With HSE06-D3(BJ)//r2SCAN+rVV10, we obtain for the reaction [C3H3N2]H* + Hf(NMe2)4 → [C3H3N2]Hf(NMe2)3* + HNMe2 (Hf(NMe2)4 = tetrakis(dimethylamido)hafnium) at a full inhibitor layer of imidazole (bound by imidazole + OH* → C3H3N2* + H2O; 3.3 per nm²), less one molecule per cell, on amorphous HfO2 with 6.7 OH/nm² (supercell area of 1.19 nm²) (remark: not checked against measurements; one patch of a glass that a learned potential made; other bonds change too) a final-state energy with products adsorbed, relative to reactants at infinite separation of -2.16 eV and a ΔE, separated reactants → separated products of -1.76 eV. Calculations on the reaction [C6H5N]H* + WOCl4 → [C6H5N]WOCl3* + HCl at a full inhibitor layer of aniline (bound by aniline → C6H6N* + ½ H2; 4.5 per nm²), less one molecule per cell, on bare TiN(100) slab (1.78 nm² slab cell, gas phase at 10 Pa) with transition-state theory on optB88-vdW//r2SCAN+rVV10 (remark: not checked against measurements; an upper limit; with estimated vibrations) yield a log10 of the reaction probability at 400 °C of 0.0. With r2SCAN+rVV10, we obtain for the reaction C5H15N2Si* → CH3* + C4H12N2Si* at a full inhibitor layer of tris(dimethylamino)(methyl)silane (bound by SiMe(NMe2)3 → SiC5H15N2* + C2H6N*; 1.3 per nm²) on clean W(110) (supercell area of 1.48 nm²) (remark: this method missed its lab check on layers' densities and losses; a higher saddle may lie on the way) a ΔE‡ of 1.21 eV. Calculations on the reaction HfCp2Me2 → Hf(C5H5)2Me* + Me* (HfCp2Me2 = bis(cyclopentadienyl)dimethylhafnium) at a full inhibitor layer of 3-hexyne (bound by hexyne → C6H9* + ½ H2; 2.7 per nm²) on clean Cu(111) (supercell area of 1.48 nm²) with optB88-vdW//r2SCAN+rVV10 (remark: not checked against measurements; from a constrained structure, not a true saddle; the inhibitors move aside, over an unknown barrier) yield a transition-state level, with the zero of energy at the separated reactants of 0.87 eV, an energy barrier with respect to the adsorbed state of 1.61 eV and a change in transition-state energy on inhibition, inhibited minus uninhibited, most favourable site on each surface of 0.96 eV. With transition-state theory on ωB97M-V//r2SCAN+rVV10, we obtain for MoOCl4 adsorbed on chlorine-functionalized SiO2(101) in the α-cristobalite phase with 4.9 Cl per nm² (supercell area of 1.63 nm²) (remark: not checked against measurements) a log10(k_des/s⁻¹) for molecular desorption at 150 °C of 11.6 and a log10(k_des/s⁻¹) for molecular desorption at 250 °C of 12.6. Calculations on the reaction Rh(acac)3 → C15H20O6Rh* + H* (by C-H scission; Rh(acac)3 = tris(acetylacetonato)rhodium) at a full inhibitor layer of aniline (bound by aniline → C6H6N* + ½ H2; 1.9 per nm²), less one molecule per cell, on clean Ru(0001) (1.57 nm² slab cell, gas phase at 10 Pa) with transition-state theory on optB88-vdW//r2SCAN+rVV10 (remark: not checked against measurements; assumes that the H is carried off; with estimated vibrations) yield a common logarithm of the net per-site reaction rate in s⁻¹ at 150 °C, competition from other reactions ignored of 4.1, a common logarithm of the net per-site reaction rate in s⁻¹ at 250 °C, competition from other reactions ignored of 4.1 and a common logarithm of the net per-site reaction rate in s⁻¹ at 350 °C, competition from other reactions ignored of 4.0.